Simulation summary

SevenNet-l3i5 (machine-learned potential) gives the (001) surface of NaRuBi2O6 (space group P21/c) (12.0 Å film) (remark: not the ground state) a surface energy of 0.56 J/m².
PBEsol predicts that Hf2MnB2 (101) (space group P4/mbm) (slab thickness = 5.8 Å) has a surface energy of 3.46 J/m².
PBEsol predicts that IrSiTe (001) (space group P2_1/c) (slab thickness = 5.8 Å) has a surface energy of 1.15 J/m².
r2SCAN+D3(BJ)-ATM gives BaIn2Te4 (100) (space group I422) (slab thickness = 4.2 Å) a surface energy of 0.28 J/m².